First-principles data

Ga$_{2}$O$_{3}$ in non-crystalline form, one H2O molecule, at the limiting aperture of a single model cell, centered 1.86 Å from the closest atom of the undeformed glass, with a nearest contact of 1.37 Å from diffusant H to network O by PBE0-D3(BJ) on r2SCAN+rVV10 geometries (remark: not checked against measurements; a learned potential made the glass; for the intact gas, which may also react with the glass; the gas reacts beyond the saddle; one of the path's saddles is unconfirmed, so the barrier may be too low; a lower site may be missing) → diffusion barrier (highest point on the lowest-barrier path through the glass, relative to the lowest-energy site) 2.69 eV